First-principles data

r²SCAN with HSE06 band edges run on cubic SrTiO3, substitutional Ru on the Ti site (Ru_{Ti}) (remark: less sure for a partly filled d or f shell; a charge may not be stable; the host's gap is unsure) finished: transition level ε(+3/+2) measured from the VBM = 0.76 eV, transition level ε(+3/+2) measured down from the CBM = 2.58 eV, transition level ε(+2/+1) measured from the VBM = 0.84 eV, transition level ε(+2/+1) measured down from the CBM = 2.50 eV, transition level ε(+1/0) measured from the VBM = 2.21 eV, transition level ε(+1/0) measured down from the CBM = 1.12 eV
DD-r²SCAN run on zinc-blende SiGe (space group F-43m), Ni on Si's site, an ordered alloy, net spin 1 μB at charge -1 and 2 μB at charge -2 (remark: the spin is unsure) finished: transition level ε(-1/-2) measured from the VBM = 0.69 eV, transition level ε(-1/-2) measured down from the CBM = 0.41 eV
r²SCAN with HSE06 band edges + a hydrogenic model with r²SCAN's band mass run on B-Nb2O5, Cu interstitial defect (Cu_{i}) (remark: a lower state may be missing; less sure for a partly filled d or f shell; the host's gap is unsure) finished: transition level ε(+1/0) measured from the VBM = 4.04 eV, transition level ε(+1/0) measured down from the CBM = 0.02 eV
HSE06 run on HfZrO4 (space group Cmmm), interstitial P (remark: a lower state may be missing; the host's gap may be too narrow; this method missed its lab check) finished: transition level ε(+3/-1) measured from the VBM = 3.88 eV, transition level ε(+3/-1) measured down from the CBM = 1.44 eV, transition level ε(-1/-3) measured from the VBM = 4.02 eV, transition level ε(-1/-3) measured down from the CBM = 1.30 eV